Computed values

[GGA-PBEsol] CsCl-type LaCd: DOS within ~0.2 eV of EF = 1.289 states/eV per atom, mean Fermi speed = 3.242 10⁵ m/s, free-carrier plasma energy averaged over all directions = 4.269 eV, ⟨ρλ⟩ (orientational average) = 12.05 10⁻¹⁶ Ω m²
[GGA-PBEsol] WTi2C3 (space group Cm), on the lattice of WMo2C3: DOS within ~0.2 eV of EF = 0.670 states/eV per atom, free-carrier plasma energy averaged over all directions = 2.873 eV, ⟨ρλ⟩ (orientational average) = 13.98 10⁻¹⁶ Ω m²